a rutile ruthenium(IV) oxide(101) slab (top layer O, then Ru) was studied in r²SCAN, where its surface energy γ equals 1.60 J m-2.
A substitutionally disordered alloy of Pt0.95Mo0.05Se2 [P-3m1] was studied in r2SCAN+rVV10, where its mean absolute spin magnetic moment within Mo atomic spheres equals 1.94 Bohr magnetons.
Within r²SCAN, a random alloy of Mg0.933Pt0.067S [Fm-3m] is found to have an enthalpy of formation of -1.54 eV/atom.
Within r²SCAN, the (001) surface of BiVO4 [Pbcn] (ending in O over O and BiV) is found to have a displacement of surface oxygen atoms away from the middle of the slab of 0.10 Å.
Within DD-RSH-CAM, Vac_S in zincblende magnesium sulphide is found to have a (+2/+1) charge transition level above the VBM of 3.09 eV, a (+2/+1) charge transition level below the CBM of 2.51 eV, a (+1/0) charge transition level above the VBM of 3.24 eV, a donor ionization energy (+1/0) of 2.36 eV, an acceptor ionization energy (0/−1) of 5.37 eV and a (0/−1) charge transition level below the CBM of 0.24 eV.
a Nb5Sr2O9(001) slab [P4/mmm] (top layer 2 O, then Nb) was studied in r²SCAN, where its WF equals 2.99 eV.
a (H3O)Al(H5O2)F5·2H2O(010) slab [Pc] (top layer AlF4, then 6 H) was studied in r2SCAN+rVV10, where its calculated surface electronic gap equals 6.95 eV.
a Rb2AgS3C3N3(001) slab [P21/c] (top layer S, then Ag) was studied in r²SCAN, where its displacement of surface sulfur atoms away from the middle of the slab equals -0.01 Å.